When P on the Si site at the (011) twin boundary in C54 TiSi2 (A = 1.13 nm² per solute, unit cell set with c > b > a) is calculated with r²SCAN (remark: not checked against measurements), the min E_seg vs. substitutional solute in bulk TiSi2 (E_seg < 0: segregation favored) is 0.03 eV.